Simulation summary

Crystal & Symmetry & System & Theory & Result & experimental value \\
\hline
AlAu₂Sc & No. 225 & - & DFT (PBE) & B_0 116 GPa & - \\
CaHfO₃ & No. 161 & - & HSE06 hybrid DFT & calculated minimum direct band gap 6.43 eV; density 6.79 g/cc; signed distance to the hull of all other phases (positive above) 12 meV atom⁻¹ & - \\
Cu3Au-type MnNi₃ & - & transition: Curie & r2SCAN linear response, Monte Carlo & Curie temperature from linear response 1525 K & Curie temperature = 759 K (Cu3Au type, atomically ordered) \\
SrCrO2 & Amm2 & - & r2SCAN+U & calculated E_g 1.17 eV & - \\
Cs2TlScBr6 & Fm-3m & - & HSE06 hybrid DFT & calculated E_g 3.93 eV & - \\
Br₆InLi₂Sc & No. 36 & - & r2SCAN+rVV10 & density 4.03 g/cc; signed distance to the hull of all other phases (positive above) 34 meV atom⁻¹; E_coh 3.49 eV atom⁻¹ & - \\
Sr2CrRuO6 & R-3 & - & PBE+U & calculated E_g 0.48 eV & - \\
CdLu₂O₄ & No. 227 & - & HSE06 hybrid DFT & calculated E_g 3.83 eV & - \\